DFT results

With rev-vdW-DF2//r2SCAN+rVV10, we obtain for H-adsorbed Mo(100) (θ = 7.6 H/nm², initially adsorbate-free surface) (0.79 nm² surface cell) (remark: r2SCAN+rVV10 missed its lab check on level shifts; r2SCAN+rVV10's magnetism here may be an artefact) a work function of 4.93 eV and a change in work function from the unmodified surface of 0.57 eV. With PBEsol on rescaled r2SCAN geometries, we obtain for a free-standing 2.06 nm thick (0001) film of Pd2Al3 (space group P-3m1) (20 atomic layers, both faces Al-terminated and cut 1.02 Å above the next Pd layer) (remark: this method missed its lab check on elements' work functions) a work function of 4.33 eV. With rev-vdW-DF2, we obtain for NO adlayer on the Si/Ti-terminated Ti5Si3(0001) surface (surface cell area 1.44 nm²) (remark: the program warned about an electronic state) a work function (6.9 per nm²) of 6.10 eV and a mean Bader charge per adsorbate (6.9 per nm²) of -1.60 e. Calculations on a free-standing [001] nanowire (d = 0.58 nm) of orthorhombic HfSi2 (space group Cmcm) (6 atoms per unit cell, composition Hf2Si4) with PBEsol on rescaled r2SCAN geometries (remark: this method missed its lab check on elements' work functions) yield a work function of 4.20 eV.